Calculated properties

Formula & Symmetry & Case & Method & Computed minimum vertical band gap [eV] \\
\hline
Al3GaO4 & P1 & -1.2% uniaxial strain along [001] & HSE12 & 4.060 \\